Simulation summary

revPBE gives AlB2-type NbB2 a V/N of 9.4 A^3/atom.